First-principles data

compound & space group & system & functional & result \\
\hline
AgTaTe3 & Cmcm & - & hybrid DFT (HSE06) & N(E) within ~0.2 eV of E$_{F}$ 0.064 states/eV per atom \\
eta-AuSn$_{4}$ & Ccce & +1.6% uniaxial strain along [001], other dimensions held & HSE12+SOC & N(E) within ~0.2 eV of E$_{F}$ 0.375 states/eV per atom; strain energy 1.918 meV/atom; uniaxial stress (tension positive) 1.537 GPa \\